Simulation summary

| Crystal | System | Theory | Remark | Local spin population from Voronoi analysis [electrons] | PAW-sphere s spin population of the atom [electrons] | Nd↑ − Nd↓ in the atom's PAW sphere [electrons] |
|---|---|---|---|---|---|---|
| monoclinic hafnium oxide | vacant Hf site, charge -3, spin 1/2, about C1 symmetry, nucleus: Hf with 7 O at 1.91 to 2.30 Å, 2.09 Å from the atom with the most spin | DFT-HSE06 | this charge is never the stable one | -0.012 | -0.001 | -0.012 |